DFT results

In-Zn-O in the amorphous phase (In:Zn at. ratio 5:1), O atom (bonded to 3 In and 1 Zn; to 3 In without the defect; 2.93 Å from the defect) at interstitial H (charge -1; as a hydroxyl; nearest metals In at 2.6 Å, In at 2.6 Å, In at 2.7 Å, Zn at 2.9 Å and In at 2.9 Å) by r²SCAN (remark: not checked against measurements; a learned potential made the glass; it may ionize in a larger cell; metals trap two of the electrons, and in HSE06 such forms are almost never as stable as charge +1; includes a lasting rearrangement of the glass; without the cell's charged background, about 0.2 eV higher per unit of positive charge; with the core hole its sign may differ) => initial-state O 1s core-level binding energy shift relative to the O average in the defect-free film 0.46 eV, O 1s binding energy shift in the initial-state approximation, relative to the same atom without the defect 0.56 eV
amorphous In-Ga-Zn-O (In:Ga:Zn = 2:3:1), O atom (bonded to 2 In and 1 Ga; 3.23 Å from the defect) at an O vacancy (charge 0; the missing O was bonded to 3 In; nearest metals In at 1.8 Å, In at 2.0 Å, In at 2.5 Å, Zn at 3.4 Å and Ga at 3.5 Å) by r²SCAN (remark: not checked against measurements; a learned potential made the glass; with the core hole its sign may differ) => initial-state O 1s core-level binding energy shift relative to the O average in the defect-free film -0.05 eV, O 1s binding energy shift in the initial-state approximation, relative to the same atom without the defect 0.12 eV